rev-vdW-DF2 gives CCHCCHC/Ni(111) a shortest C–Ni bond length between adsorbate and surface of 1.83 Å, a r$_{max}$(C–C), adsorbate-internal bonds of 1.45 Å and an internal C-H bond length of the adsorbate of 1.10 Å.